{"formula": "La2Al3Pb", "sg": "Pmm2", "xc": "PBEsol", "N(E) within ~0.2 eV of E_F [states/eV per atom]": 0.434, "shear modulus (VRH average) [GPa]": 45.23, "isotropic Young's modulus in the Voigt–Reuss–Hill (VRH) scheme [GPa]": 109.7}
{"formula": "trigonal CrAuTe2", "sg": "P-3m1", "case": "(11-20) biaxial strain, ε = -1%", "xc": "PBE", "N(E) within ~0.2 eV of E_F [states/eV per atom]": 0.360, "avg. Fermi velocity v_F [10⁵ m/s]": 5.170, "spin polarization ratio near the Fermi energy [%]": 27.09, "highest spin magnetic moment among all atomic sites [μB]": 3.208, "energy relative to the unstrained structure [meV atom⁻¹]": 1.202, "mean in-plane stress σ_∥ (positive = tensile) [GPa]": -0.768}